Simulation summary

When ErPt₇ (Fm-3m) is calculated with DFT-r2SCAN, the G is 63 GPa and the Young's modulus of elasticity is 172 GPa.